Compound & Symmetry & System & Theory & Remark & Result \\
\hline
CuMgRhZr & F4̄3m, No. 216 & - & DFT-r2SCAN & - & density of states within about 0.4 eV of the Fermi level 0.667 states/eV per atom \\
Bi₂Pt₃Se₂ & I2₁3, No. 199 & Sn substituting for Pt (Sn_Pt), substituted fraction x = 1/12 & DFT-HSE06 & - & density of states within about 0.4 eV of the Fermi level 0.243 states/eV per atom \\
CaNi₄Sn₆ & I4̄2m, No. 121 & - & GAM & - & density of states within about 0.4 eV of the Fermi level 0.500 states/eV per atom \\
NbSe₈TiW₂ & P6̄m2, No. 187 & neutral vacancy on the W sublattice (V_W), 36-atom simulation cell & rVV10 & - & density of states within about 0.4 eV of the Fermi level 0.620 states/eV per atom \\
Fe₂Ir₃Pt₃Rh & Cm, No. 8 & - & TM & not the ground state & density of states within about 0.4 eV of the Fermi level 1.061 states/eV per atom; spin polarisation near the Fermi level 2.84 %; largest spin moment on one atom 2.896 μB \\
V3Cr2 & I4/mmm & Cu substituting for Cr, 1 in 10 & HSE12 & - & density of states within about 0.4 eV of the Fermi level 0.601 states/eV per atom \\
HfTiO & P2/m & - & LAK & - & density of states within about 0.4 eV of the Fermi level 0.302 states/eV per atom \\
Mo₃S₄TaTe₄ & Pm, No. 6 & neutral Mo-on-Te antisite defect (Mo_Te) (site 2 of 4), 24-atom simulation cell & DFT-HSE06 & - & density of states within about 0.4 eV of the Fermi level 0.072 states/eV per atom \\
Sn4S3Se2Te3 & Cm & - & DFT-PBEsol & - & density of states within about 0.4 eV of the Fermi level 0.259 states/eV per atom \\
La6PSb5 & C2/m & Y substituting for La (site 2 of 2), 1 in 18 & DFT-r2SCAN & - & density of states within about 0.4 eV of the Fermi level 0.138 states/eV per atom \\
AgAu₄Mg₂Zn & P4/mmm, No. 123 & neutral Ag-on-Au antisite defect (Ag_Au), 32-atom simulation cell & DFT-r2SCAN & - & density of states within about 0.4 eV of the Fermi level 0.262 states/eV per atom \\
Ti4C3O & Cmmm & - & DFT-r2SCAN & - & density of states within about 0.4 eV of the Fermi level 0.310 states/eV per atom \\
Zr3TiCo4Ni4Zn4 & I-42m & - & DFT-PBEsol & - & density of states within about 0.4 eV of the Fermi level 0.656 states/eV per atom \\
CHf₃N₂ & P4/mmm, No. 123 & neutral vacancy on the N sublattice (V_N) (site 1 of 3), 48-atom simulation cell & DFT-PBEsol & - & density of states within about 0.4 eV of the Fermi level 0.256 states/eV per atom \\
CHf₃N₃Zr & Pm3̄m, No. 221 & neutral vacancy on the C sublattice (V_C), 32-atom simulation cell & DFT-PBEsol & - & density of states within about 0.4 eV of the Fermi level 0.320 states/eV per atom \\
Zr4PtGa3 & Pmm2 & - & HSE12s & - & density of states within about 0.4 eV of the Fermi level 0.527 states/eV per atom \\
Cu₂GeHgSe₃Te & Cm, No. 8 & - & vdW-DF3-opt2 & - & density of states within about 0.4 eV of the Fermi level 0.158 states/eV per atom \\
SSiY₂ & I4₁/amd, No. 141 & - & DFT-HSE06 & - & density of states within about 0.4 eV of the Fermi level 0.159 states/eV per atom; shear modulus (Hill average) 55.22 GPa; Young's modulus (Hill average) 134.0 GPa; elastic constant C11 192.8 GPa; elastic constant C12 24.37 GPa; elastic constant C13 22.76 GPa \\
Mo₃Ta₁₃ & Amm2, No. 38 & - & vdW-DF3-opt1 & - & density of states within about 0.4 eV of the Fermi level 1.142 states/eV per atom \\
Ag₂Al₂La & Cmme, No. 67 & - & DFT-HSE06 & - & density of states within about 0.4 eV of the Fermi level 0.482 states/eV per atom \\
Ti5Si & Cmmm & - & WC & - & density of states within about 0.4 eV of the Fermi level 1.307 states/eV per atom \\
MgPt2Ga & I4/mmm & Zn substituting for Mg, 1 in 8 & mBEEF & - & density of states within about 0.4 eV of the Fermi level 0.243 states/eV per atom \\
In4Fe3RuGa4 & Imm2 & - & DFT-PBEsol & - & density of states within about 0.4 eV of the Fermi level 0.723 states/eV per atom; spin polarisation near the Fermi level -12.78 %; largest spin moment on one atom 1.371 μB \\
AsGa₂In₄N₅ & P1, No. 1 & - & HSEsol & - & density of states within about 0.4 eV of the Fermi level 0.056 states/eV per atom \\